{"formula": "polar orthorhombic HfO₂", "sg": "#29", "case": "Si_Hf-Hᵢ complex, charge 0, spin 1/2, about C1 symmetry, nucleus: O with 1 H at 1.00 Å and 3 Hf at 2.16 to 2.26 Å, 2.8 Å from the atom with the most spin", "xc": "r2SCAN on HSE06 geometries", "remark": "this charge is never the stable one; the electron may be partly the host's own; in a test radical the isotropic part was over 25% off the all-electron value", "isotropic ¹⁷O hyperfine constant A_iso [MHz]": -68.8, "anisotropic ¹⁷O hyperfine coupling constant b (A∥ = a + 2b) [MHz]": -15.8}